Calculated properties

- oxygen on a monolayer of Rh on Au(111): the mean of r2SCAN and BEEF-vdW oxygen adsorption energy (θ = 1/4 ML) -2.95 eV, differential O adsorption energy from 1/4 to 1/2 ML -2.30 eV, ΔE_ads(O, 1/2 → 1 ML) -1.99 eV, change in work function at a coverage of 1/4 monolayer 0.07 eV, out-of-plane O vibration frequency at 1/4 monolayer 299 1/cm, energy change ΔE for reversing the order of the top two layers beneath an oxygen adlayer 0.81 eV atom⁻¹
- chemisorbed oxygen on Re(0001) with +1% lattice strain: r2SCAN (VASP, free layers: 2, k points: 12, layers: 4) oxygen adsorption energy (θ = 1/4 ML) -3.79 eV
- O* on V(110): the mean of r2SCAN and BEEF-vdW oxygen adsorption energy (θ = 1/4 ML) -5.15 eV, differential O adsorption energy from 1/4 to 1/2 ML -4.55 eV, ΔE_ads(O, 1/2 → 1 ML) -3.59 eV, change in work function at a coverage of 1/4 monolayer -0.16 eV, out-of-plane O vibration frequency at 1/4 monolayer 504 1/cm, energy change ΔE for reversing the order of the top two layers beneath an oxygen adlayer 0.00 eV atom⁻¹
- oxygen on a monolayer of W on Mo(110) at +1.6% strain: the mean of r2SCAN and BEEF-vdW oxygen adsorption energy (θ = 1/4 ML) -4.14 eV, out-of-plane O vibration frequency at 1/4 monolayer 490 1/cm, energy change ΔE for reversing the order of the top two layers beneath an oxygen adlayer -0.12 eV atom⁻¹
- O/Hf(1 ML)/Ta/Hf(0001) system: the mean of r2SCAN and BEEF-vdW oxygen adsorption energy (θ = 1/4 ML) -6.42 eV, energy change ΔE for reversing the order of the top two layers beneath an oxygen adlayer 0.58 eV atom⁻¹
- oxygen on Ru(0001) at +1% strain: r2SCAN (VASP, free layers: 2, k points: 12, layers: 4) oxygen adsorption energy (θ = 1/4 ML) -3.10 eV, differential O adsorption energy from 1/4 to 1/2 ML -2.43 eV
- O/Al/Rh/Al(111) at +3% strain: r2SCAN (VASP, free layers: 2, k points: 12, layers: 4) oxygen adsorption energy (θ = 1/4 ML) -4.50 eV, change in work function at a coverage of 1/4 monolayer 0.24 eV
- O_ads on Ag/Au(111) capped with one monolayer of Mo: BEEF-vdW (Quantum ESPRESSO, free layers: 2, k points: 18, layers: 4) oxygen adsorption energy (θ = 1/4 ML) -4.77 eV
- atomic oxygen on the Rh monolayer supported on Ru/Os(0001) at a strain of +3%: the mean of r2SCAN and BEEF-vdW oxygen adsorption energy (θ = 1/4 ML) -2.04 eV, differential O adsorption energy from 1/4 to 1/2 ML -1.44 eV, ΔE_ads(O, 1/2 → 1 ML) -1.10 eV, change in work function at a coverage of 1/4 monolayer 0.37 eV, out-of-plane O vibration frequency at 1/4 monolayer 414 1/cm, energy change ΔE for reversing the order of the top two layers beneath an oxygen adlayer 0.020 eV atom⁻¹
- oxygen on a monolayer of Pt on Os(0001) at +4.5% strain: r2SCAN (VASP, free layers: 3, k points: 12, layers: 6, spin orbit: False) oxygen adsorption energy (θ = 1/4 ML) -0.97 eV, out-of-plane O vibration frequency at 1/4 monolayer 421 1/cm
- oxygen on a monolayer of Rh on Ru(0001) at +3% strain: the mean of r2SCAN and BEEF-vdW oxygen adsorption energy (θ = 1/4 ML) -1.90 eV, differential O adsorption energy from 1/4 to 1/2 ML -1.39 eV, ΔE_ads(O, 1/2 → 1 ML) -0.92 eV, change in work function at a coverage of 1/4 monolayer 0.47 eV, out-of-plane O vibration frequency at 1/4 monolayer 420 1/cm, energy change ΔE for reversing the order of the top two layers beneath an oxygen adlayer -0.029 eV atom⁻¹
- -2% strained Co/Co/Ni(111) slab with adsorbed O atoms: RPA (GPAW, free layers: 2, layers: 4) oxygen adsorption energy (θ = 1/4 ML) -2.34 eV, differential O adsorption energy from 1/4 to 1/2 ML -1.23 eV
- +5%-strained Ag(1 ML)/Au(111) surface with adsorbed oxygen: the mean of r2SCAN and BEEF-vdW oxygen adsorption energy (θ = 1/4 ML) -0.70 eV, differential O adsorption energy from 1/4 to 1/2 ML 0.33 eV, energy change ΔE for reversing the order of the top two layers beneath an oxygen adlayer -0.026 eV atom⁻¹
- oxygen adsorbed on a single atomic layer of aluminum on platinum (111): r2SCAN (VASP, free layers: 2, k points: 12, layers: 4) oxygen adsorption energy (θ = 1/4 ML) -4.88 eV, out-of-plane O vibration frequency at 1/4 monolayer 460 1/cm
- chemisorbed oxygen on Ti(0001) with +2% lattice strain: BEEF-vdW (Quantum ESPRESSO, free layers: 2, k points: 12, layers: 4) oxygen adsorption energy (θ = 1/4 ML) -5.92 eV, differential O adsorption energy from 1/4 to 1/2 ML -5.62 eV
- oxygen on a monolayer of Ru on Pt on Pd(111) at +0.8% strain: BEEF-vdW (VASP, free layers: 2, k points: 12, layers: 4) oxygen adsorption energy (θ = 1/4 ML) -3.02 eV
- +1% strained Pt/Pt/Pd(111) slab with adsorbed O atoms: BEEF-vdW (VASP, free layers: 2, k points: 12, layers: 4, spin orbit: False) oxygen adsorption energy (θ = 1/4 ML) -1.12 eV, out-of-plane O vibration frequency at 1/4 monolayer 439 1/cm
- atomic oxygen on the Pt monolayer supported on Ir/Ru(0001) at a strain of +3.5%: r2SCAN (VASP, free layers: 2, k points: 12, layers: 6) oxygen adsorption energy (θ = 1/4 ML) -0.97 eV, differential O adsorption energy from 1/4 to 1/2 ML -0.58 eV
- O_ads on Ir/Re(0001) capped with one monolayer of Tc: HSE06 (VASP, free layers: 2, layers: 4) oxygen adsorption energy (θ = 1/4 ML) -4.05 eV, change in work function at a coverage of 1/4 monolayer -0.07 eV
- -3%-strained Ir(1 ML)/Pt(111) surface with adsorbed oxygen: the mean of r2SCAN and BEEF-vdW oxygen adsorption energy (θ = 1/4 ML) -2.00 eV, differential O adsorption energy from 1/4 to 1/2 ML -1.46 eV, energy change ΔE for reversing the order of the top two layers beneath an oxygen adlayer 0.26 eV atom⁻¹
- oxygen on a monolayer of Zn on Os(0001) at +5% strain: the mean of r2SCAN and BEEF-vdW oxygen adsorption energy (θ = 1/4 ML) -2.27 eV, out-of-plane O vibration frequency at 1/4 monolayer 360 1/cm, energy change ΔE for reversing the order of the top two layers beneath an oxygen adlayer 1.1 eV atom⁻¹
- oxygen on a monolayer of Nb on W(110): PET-MAD (a learned potential) oxygen adsorption energy (θ = 1/4 ML) -5.45 eV, differential O adsorption energy from 1/4 to 1/2 ML -5.24 eV, ΔE_ads(O, 1/2 → 1 ML) -4.69 eV, out-of-plane O vibration frequency at 1/4 monolayer 499 1/cm
- atomic oxygen on the Re–Re–Al(111) surface: the mean of r2SCAN and BEEF-vdW oxygen adsorption energy (θ = 1/4 ML) -3.64 eV, differential O adsorption energy from 1/4 to 1/2 ML -3.64 eV, ΔE_ads(O, 1/2 → 1 ML) -3.12 eV, change in work function at a coverage of 1/4 monolayer -0.06 eV, energy change ΔE for reversing the order of the top two layers beneath an oxygen adlayer 0.00 eV atom⁻¹
- oxygen adsorbed on a single atomic layer of technetium on rhenium (0001): the mean of r2SCAN and BEEF-vdW oxygen adsorption energy (θ = 1/4 ML) -3.70 eV, out-of-plane O vibration frequency at 1/4 monolayer 502 1/cm, energy change ΔE for reversing the order of the top two layers beneath an oxygen adlayer 0.20 eV atom⁻¹